HfZr₅N₅ (hafnium zirconium nitride) (#12) by r2SCAN → imaginary part of the interband dielectric function at 0.5 eV 62, imaginary part of the interband dielectric function at 0.75 eV 46, imaginary part of the interband dielectric function at 1 eV 34, imaginary part of the interband dielectric function at 1.25 eV 31, imaginary part of the interband dielectric function at 1.5 eV 30, imaginary part of the interband dielectric function at 2 eV 18
CoFeAlS₄ (cobalt iron aluminum sulfide) (#91) by r2SCAN → hole effective mass in the ab plane 5.9 m_e, c-axis hole effective mass 9.3 m_e
Na₂Li₃FeO₄ (sodium lithium iron oxide) (#58) by r2SCAN+U → spacing between the uppermost valence band and the next one of like spin 0.13 eV
Mg3ZnGa3Ge2 (P-62m) by r2SCAN → stiffness coefficient c11 96.3 GPa, stiffness coefficient c12 58.0 GPa, stiffness coefficient c13 36.8 GPa, stiffness coefficient c33 131 GPa, stiffness coefficient c44 11.4 GPa
BaAl2Ge2 (I4/mmm) by r2SCAN → incompressibility 51 GPa
C₁₅H₁₅ClO₆ (#4) by r2SCAN+rVV10 → mean Bader atomic volume of carbon 8.5 Å^3, mean Bader atomic volume of hydrogen 6.3 Å^3, mean Bader atomic volume of oxygen 16.0 Å^3, mean Bader atomic volume of chlorine 29.3 Å^3
La-Al-Sn compound La₉AlSn₂ (#123) by r2SCAN → resistivity × MFP, worst axis 15.6 ×10⁻¹⁶ Ω m², spin polarization of the current 0.0 %
Hf2ZrTiN (P4/mmm) by r2SCAN → average net Bader charge per Hf atom 0.58 e, average net Bader charge per Zr atom 0.12 e, average net Bader charge per Ti atom 0.77 e, average net Bader charge per N atom -2.05 e